Calculated properties

Task: estimate the MACE-MPA-0 (machine-learned potential) result for CuPt-ordered Ga<sub>2</sub>PAs (R3m) (biaxially strained by +0.5% in the (0001) plane).
Answer: volume 22.4 Å³/atom

Task: estimate the PBEsol result for Co4PtNi (P6/mmm).
Answer: net magnetic moment 1.33 μB/atom